[PBEsol (partly with r²SCAN force constants) + T-matrix and Boltzmann transport] 3C-SiC, Te replacing C, charge state +1, 1 unpaired electron, free-carrier scattering neglected (remark: the same calculation in r2SCAN missed its lab check on dopants that give free carriers; the defect's scattering is probably a little low; leaves out scattering by the defect's spin or reorientation; may not be converged in the phonon mesh): κL at 300 K with 1 × 10¹⁷ defects/cm³ = 477 W/m·K, lattice thermal conductivity κL (300 K, 1e18 defects/cm³) = 446 W/m·K, lattice thermal conductivity at 300 K for a defect concentration of 1 × 10¹⁹ cm⁻³ = 345 W/m·K, lattice contribution to the thermal conductivity at 300 K with 1 × 10²⁰ defects per cm³ = 165 W/m·K